Computed values

| Formula | Space group | Case | Theory | Remark | Lattice relaxation energy in charge state -1, starting from the relaxed structure of charge state -2 [eV] | Huang–Rhys factor for lattice relaxation after the charge-state change -2 → -1, evaluated in charge state -1 | Effective vibrational energy ħΩ of the charge -1 state along the -1/-2 configuration coordinate [meV] | Lattice relaxation energy in charge state -2, starting from the relaxed structure of charge state -1 [eV] | Huang–Rhys factor for lattice relaxation after the charge-state change -1 → -2, evaluated in charge state -2 | Effective vibrational energy ħΩ of the charge -2 state along the -1/-2 configuration coordinate [meV] |
|---|---|---|---|---|---|---|---|---|---|---|
| monoclinic HfO$_{2}$ | P2$_{1}$/c | C$_{O}$-Si$_{Hf}$ associate, on the O site with 4 Hf neighbours at a mean 2.20 Å, net spin 1 μB at charge -1 and 0 μB at charge -2 | DD-r2SCAN | one charge is never the lowest (negative U); such values missed their lab check | 1.11 | 30 | 31 | 1.12 | 29 | 33 |